## TiH2(101) [I4/mmm]/MgS(100) [Fm-3m]
r2SCAN+rVV10 results
minimum distance across the interface d_min: 2.19 Å
dipole-induced potential shift at the interface: 0.764 eV